Simulation summary

DFT-r2SCAN predicts that orthorhombic Pb<sub>3</sub>Ge<sub>3</sub>Si<sub>2</sub> (Pmm2) (fixed Sn<sub>3</sub>Ge<sub>3</sub>Si<sub>2</sub> cell) has a mean nearest-neighbor separation of 2.527 Å and a mean Pb-site bond distance (CN = 4) of 2.702 Å. DFT-PBEsol gives BePb3S4 (I-42m) (remark: without LO-TO splitting) a highest optical phonon frequency at Γ of 430 cm-1.